O-adsorbed Ru(10-10) (θ = 13.1 O/nm², initially adsorbate-free surface), surface unit cell of 0.92 nm² by r2SCAN+rVV10 (remark: r2SCAN+rVV10's magnetism here may be an artefact; this method missed its lab check on level shifts) → φ 6.99 eV, Δφ vs. the unmodified surface 2.13 eV
an adlayer of CH3O on Mo(110), 1.12 nm² cell by rev-vdW-DF2 → φ (coverage 11.6 nm⁻²) 2.31 eV, average net Bader charge on each adsorbate at 11.6 nm^-2 -0.62 e, φ (coverage 12.5 nm⁻²) 2.63 eV, average net Bader charge on each adsorbate at 12.5 nm^-2 -0.61 e
Cl-adsorbed Cu(110) (θ = 5.6 Cl/nm², initially adsorbate-free surface), surface unit cell of 0.72 nm² by rev-vdW-DF2//r2SCAN+rVV10 (remark: r2SCAN+rVV10 missed its lab check on level shifts) → φ 6.02 eV, Δφ vs. the unmodified surface 1.29 eV